Simulation summary

amorphous In-Ga oxide (In:Ga = 2:1), In atom (neighbours O at 1.99, 2.03, 2.07 and 2.22 Å; nearest metal Ga at 3.00 Å; 2.51 Å from the defect) at an O vacancy (charge +2; the missing O was bonded to 3 In; nearest metals In at 2.2 Å, In at 2.3 Å, In at 2.5 Å, In at 3.4 Å and In at 3.4 Å)
functional: DFT-r2SCAN
remark: not checked against measurements; a learned potential made the glass; without the cell's charged background, about 0.2 eV higher per unit of positive charge; with the core hole its sign may differ
initial-state In 1s binding-energy shift (relative to its element's mean in the defect-free film): 0.82 eV
initial-state In 1s binding-energy shift (relative to the same atom without the defect): 0.74 eV

amorphous indium zinc oxide with an atomic In:Zn ratio of 1:2, In atom (bonded to 5 O; 3.70 Å from the defect) at an O vacancy (charge 0; the missing O was bonded to 3 Zn; nearest metals Zn at 1.5 Å, Zn at 1.7 Å, Zn at 1.7 Å, Zn at 2.9 Å and Zn at 3.2 Å)
functional: DFT-r2SCAN
remark: not checked against measurements; a learned potential made the glass; with the core hole its sign may differ
initial-state In 1s binding-energy shift (relative to its element's mean in the defect-free film): -0.08 eV
initial-state In 1s binding-energy shift (relative to the same atom without the defect): -0.01 eV